PBEsol run on rhombohedral CuLaO3 (R-3c, no. 167), hafnium-for-lanthanum substitution, 1 in 8 finished: energy of substitution = 0.12 eV
PBEsol run on PtNi5Sn2 (I4/mmm), In substituting for Sn, 1 in 8 finished: energy of substitution = 0.50 eV
SevenNet-0 (machine-learned potential) run on hexagonal C2SSeTi4 (P-6m2, no. 187), arsenic-for-sulfur substitution, 1 in 4 finished: energy of substitution = 1.50 eV
r²SCAN run on hexagonal BaSnZn (P63/mmc, no. 194), aluminum-for-zinc substitution, 1 in 8 finished: energy of substitution = 0.20 eV
SevenNet-l3i5 (machine-learned potential) run on trigonal In3Ni2 (P-3m1, no. 164), sodium-for-indium substitution (11-fold site), 1 in 27 finished: energy of substitution = 0.61 eV
r²SCAN run on tetragonal CoMn2Ni5 (P4/mmm, no. 123), iron-for-manganese substitution (next to 12 Ni), 1 in 8 finished: energy of substitution = 0.22 eV
HSE06 run on orthorhombic Zn2SnO4 (zinc orthostannate) (Cmmm, no. 65), phosphorus-for-oxygen substitution (3-fold site), 1 in 16 (remark: doubtful: it includes the strain energy of another functional's geometry) finished: energy of substitution = 4.84 eV
MACE-MPA-0 (machine-learned potential) run on antiperovskite Co3NPd, indium-for-palladium substitution, 1 in 8 finished: energy of substitution = 0.32 eV
HSE06 run on monoclinic P3S4Sc8 (C2/m, no. 12), selenium-for-phosphorus substitution (site 2 of 2), 1 in 6 (remark: doubtful: it includes the strain energy of another functional's geometry) finished: energy of substitution = 0.01 eV
r²SCAN run on monoclinic Al4As6Ga3P (Cm, no. 8), germanium-for-gallium substitution (next to 2 As and 2 P), 1 in 6 finished: energy of substitution = 1.74 eV
r²SCAN run on hexagonal Fe2Ge (P-62m, no. 189), chromium-for-iron substitution (12-fold site), 1 in 18 (remark: doubtful: the cells may differ in a second way, such as a distortion that only some of them made, so their differences needn't come from the stated change) finished: energy of substitution = 0.30 eV
LDA run on enargite-type copper selenophosphate, platinum-for-copper substitution (site 2 of 2), 1 in 12 (remark: doubtful: it includes the strain energy of another functional's geometry) finished: energy of substitution = 1.14 eV